First-principles data

According to DFT-HSE06, LaScAg2Cd2P4 (P3m1, No. 156) (periodic 1/1 multilayer) has a harmonic mean of the directional hole effective masses of 0.214 m_0.